Calculated properties

According to r²SCAN, Zn4Pd15V [P4/mmm, #123] has an average volume per atom of 14.5 A^3/atom.